Calculated properties

1. NiCo$_{4}$VS$_{8}$ (R3m, No. 160): r2SCAN+U and HSE06 (remark: signs depend on the cell's orientation) e$_{11}$ -0.38 C/m², e$_{12}$ -0.27 C/m², e$_{13}$ 0.20 C/m², e$_{15}$ -0.12 C/m², e$_{24}$ -0.14 C/m², e$_{26}$ -0.36 C/m²
2. NiAlS$_{2}$ (I2$_{1}$2$_{1}$2$_{1}$, No. 24): r2SCAN+U and HSE06 (remark: signs depend on the cell's orientation) e$_{34}$ 0.03 C/m², e$_{36}$ 0.01 C/m²
3. benitoite-type BaZrSi$_{3}$O$_{9}$: r²SCAN (remark: signs depend on the cell's orientation) e$_{22}$ 0.17 C/m²
4. Zn$_{3}$MnS$_{4}$ (P3m1, No. 156): r2SCAN and HSE06 (remark: signs depend on the cell's orientation) e$_{15}$ 0.12 C/m², e$_{22}$ -0.02 C/m², e$_{31}$ 0.13 C/m², e$_{33}$ -0.17 C/m²